Calculated properties

According to rev-vdW-DF2, PtSeCl (Pmmn, orthorhombic) has a D_calc of 7.68 g cm⁻³, an E_hull (compound itself excluded from the hull) of -18 meV per atom and a N(EF) of 0.24 per eV per atom.